DFT results

Compound; Method; Rms radius [nm]
Mg-doped GaP (1×10¹⁴ cm⁻³) under +0.6% strain; effective-mass theory with HSE06 parameters; 2.55